Simulation summary

When tetragonal LiO$_2$I (space group P4$_2$/ncm, tetragonal) is calculated with rev-vdW-DF2 (remark: without LO-TO splitting), the highest optical phonon frequency at Γ is 628 cm-1.